Calculated properties

Within r2SCAN meta-GGA, Cl diffusion along the coincidence interface of Rh(111) with TiN(001) (near-coincidence 16:11 cell, rotated through 4.3°, TiN layer under 2.4% and -0.8% in-plane strain) (remark: this method missed its lab check; an idealized interface) is found to have an Arrhenius activation energy for diffusion along [1̄01], including any point-defect formation term of 2.02 eV, an Arrhenius activation energy for diffusion along [12̄1], including any point-defect formation term of 2.02 eV, an activation energy in the easiest direction minus the bulk value of -0.71 eV and a Qgb,min − Q_bulk + E_seg of -2.40 eV.
CH₃ adsorbed on Ir(111) with a precoverage of 7.8 CO nm⁻² (cell cross-section 1.03 nm^2) was studied in rev-vdW-DF2 (remark: the layer rearranges into a higher form than its reference, and a lower one may exist), where its adsorbate net charge from Bader charge analysis equals -0.09 e, its ΔWF on adsorption equals -0.11 eV and its highest harmonic wavenumber of the adsorbate equals 3032 cm⁻¹.
Within PBEsol on r2SCAN geometries, F on O's site (3.8 Å into the orthorhombic Hf0.5Zr0.5O2 from the electrode's outer plane that the polarization points towards; nearest its centre are F at 0.0 Å, Hf at 2.1 Å and Zr at 2.2 Å) in a stack of TiN(111)/orthorhombic Hf₀.₅Zr₀.₅O₂/TiN(111) stack with 5.6 additional O atoms per nm² (remark: atoms' shifts narrowly missed their lab check; one small model of the interface; the oxide has a head-to-head domain wall) is found to have an initial-state contribution to the defect-induced Hf 4f binding-energy shift of an atom 2.1 Å from the defect's center of 0.28 eV, an initial-state contribution to the defect-induced Zr 3d binding-energy shift of an atom 2.2 Å from the defect's center of 0.10 eV, an initial-state contribution to the defect-induced Hf 4f binding-energy shift of an atom 2.2 Å from the defect's center of 0.18 eV, an initial-state contribution to the defect-induced O 1s binding-energy shift of an atom 2.3 Å from the defect's center of 0.06 eV, a change in O 1s binding energy on introducing the defect (initial-state model, 2-atom average for the lower-valued of 2 kinds of site 2.6 Å from the defect centre) of 0.07 eV and a defect-induced chemical shift of the oxygen 1s binding energy (initial state, one atom, higher-valued of 2 environments at 2.6 Å from the defect centre) of 0.15 eV.
interstitial O near the interface of amorphous ZrO2 on amorphous Al2O3 (2.6 Å into the amorphous Al2O3 from interface 2, bonded to 2 Al + 1 O at charge +2, bonded to 3 Al at charge -2, Fermi level at the VBM of amorphous ZrO2, against O2 molecules) was studied in HISS (remark: one site in one model; the defect moves or rebonds away from this site; its depth differs with its charge; not checked against measurements), where its formation energy of the -1 charge state equals 3.84 eV.
Within HSE06 on r2SCAN geometries, a Zn atom (bonded to 4 O; 2.72 Å from the defect) at interstitial H (charge +1; as a hydroxyl; nearest metals Zn at 2.5 Å, In at 2.7 Å, Zn at 2.7 Å, In at 2.8 Å and In at 3.5 Å) in amorphous In-Ga-Zn-O (In:Ga:Zn = 2:1:2) (remark: such values missed their lab check; a learned potential made the glass; includes a lasting rearrangement of the glass) is found to have a QCC C_Q for Zn-67 of 19.7 MHz.
an MFM capacitor at V = 0 (film: Pca21 HfO₂ (001), both electrodes: Mo (110)) (8 cation planes thick, bcc Mo strained to fit the film, abrupt single-domain model, polarization counted from cubic fluorite, with 1/2 H added for each outermost cation at its top interface, at the bottom electrode) was studied in LDA on r2SCAN+rVV10 geometries (remark: the same calculation in r2SCAN+rVV10 missed its lab check; includes any change in the interface's bonding), where its change in electron Schottky barrier height on polarization reversal (P away from minus toward the electrode) equals -0.43 eV.
Mo((CH₃)₃CN)2Cl₂* -> Mo(CH₃C(CH₂)(CH₃)N)((CH₃)₃CN)Cl₂* + H* on Mo(110) with 6.8×10¹⁴ Cl cm⁻² preadsorbed (cell cross-section 1.75 nm^2) was studied in harmonic transition-state theory on optB88-vdW//rev-vdW-DF2 (remark: the same calculation in rev-vdW-DF2 missed its lab check on clean surfaces' barriers; may be too fast, as any rise to the separated fragments isn't counted), where its common logarithm of the reaction probability per surface collision from the gas phase at 300 °C, layer blocking not included equals -0.3.
the reaction Ta(NH2)Cp2* → Ta(NH2)(Cp)* + (Cp)* on N-terminated ε-TaN(10-11) was studied in rev-vdW-DF2 (remark: this method puts whole depositions too far uphill), where its ΔrE for separately adsorbed species equals -1.03 eV.
interfacial Ga in the Cu(111)/SiO₂(0001) coincidence interface (crystalline SiO₂, α-quartz structure, O-terminated) (most open Cu site, solute density 1/0.66 nm⁻², coincidence cell 4:1, twist 0°, ε(SiO₂) = 2.8%, 2.8%) was studied in r2SCAN meta-GGA (remark: not checked against measurements; an idealized interface, with no sites tried inside the SiO2), where its dopant or impurity segregation energy, bulk Cu substitutional site as zero (negative if trapped) equals -0.53 eV.
The band of the Si-O stretch of OH bonded to Si (mixed with the bend of OH bonded to Si; motion of the slab's own bonds; the lower in wavenumber of 2 such; one mode per cell) at the reacting site after the step Zr-O-H* + HfCl4 → Zr-O-HfCl3* + HCl (earlier: ZrCl4 binds at O-H and loses Cl as HCl, then H2O replaces the grafted group's Cl with OH, releasing HCl (three times)) on α-cristobalite SiO₂(101) slab bearing 4.9 single silanols (≡Si-OH) per square nanometer of surface (supercell cross-section 1.6 nm²) was studied in r2SCAN+rVV10 (remark: such values missed their lab check in r2SCAN+rVV10; the product may have lower forms), where its harmonic frequency ω equals 911 cm⁻¹.
Within ωB97M-V//r2SCAN+rVV10 with a CCSD(T) cluster correction, the reaction O-H* + SiH2Cl2 → O-SiH2Cl* + HCl (first ligand exchange) on Ge(100)-(2×1) with each dimer carrying OH on one atom and H on the other, OH always on the same side of the row (periodic surface cell, 1.28 nm²) (remark: r2SCAN+rVV10 missed its lab check on barriers) is found to have a ΔE‡ (from the adsorbed state) of 0.19 eV, a transition state energy with respect to the isolated reactants of -0.29 eV, an activation energy of the reverse reaction starting from the adsorbed products of 0.54 eV and an overall energy barrier including desorption (largest rise from any state to a later one) of 0.43 eV.
The etch step (*N)2(*NH)Si(NH2) + HF(g) → (*N)(*NH)SiF(NH2) + *NH (HF breaking the Si-N back bond (to *N)) on β-Si₃N₄(0001) terminated with 6.0 NH₂/nm² and 6.0 NH/nm² (1.50 nm^2 surface supercell) was studied in r2SCAN+rVV10, where its zero-point energy correction to the reaction energy, from separated reactants to product equals 0.11 eV.
Within r2SCAN molecular dynamics, the recoil ejection of HfF5 from the surface of reconstructed bare monoclinic HfO₂(001) with 8.5 nm⁻² of O sites then each taken by 2 F (collective outward surface-normal recoil of 9.425 eV on HfF₅ with its co-shared ligands, 1 Hf-O, 1 Hf-F and 5 F-Hf substrate bonds, Hf 1.57 Å below the highest atom, 1.06 nm² cell, 0 K, one trajectory) (remark: may be off, as the trajectory didn't conserve energy well) is found to have a potential energy change at 328.64 fs of 6.98 eV and a potential energy change at 367.64 fs of 6.13 eV.
Si-Ge bond oxidation in an aqueous medium with ClO⁻ as the oxidant (SiGe represented by a Si(GeH₃)₃-GeH₃ cluster) (3 extra explicit waters, c(etchant) = 1 mol/L, oxidation in one step) was studied in r2SCAN-D4/SMD//B3LYP-D4 (remark: this method missed its lab check; only the oxidant's O transfer was searched, and its Cl transfer may be much faster; ωB97M-V's barriers for Ge and SiGe are far above those from measured etch rates), where its maximum Gibbs energy rise from the reactants or any minimum to a later transition state at 25 °C equals 42.5 kJ/mol and its log10(k_Eyring/s⁻¹) per bond at 25 °C with 1 mol/L etchant equals 5.4.
Within ωB97M-V/SMD//B3LYP-D4, the first intermediate in the aqueous cleavage of the Si-Sb bond of SiF3-SbH2 (a cluster model of antimony-doped silicon) by F⁻ (3 further explicit waters, etchant at 1 mol/L, associative path; at this point: adduct) is found to have a Wiberg index of the scissile Si–Sb bond to the leaving group of 0.91, a q_IAO(central Si) of 1.67 e and an IAO charge q(Sb) of the leaving atom of 0.09 e.
CH₂CH₂I adsorbate on Rh(111) predosed with 1.3 hfac per square nanometre (1.57 nm² cell, hfac: hexafluoroacetylacetonate) was studied in RPBE//rev-vdW-DF2 (remark: the same calculation in rev-vdW-DF2 missed its lab check on clean surfaces; an adsorbed state may be short-lived), where its ΔEf (vs. CH₄(g), HI(g), H₂(g)) equals 1.83 eV.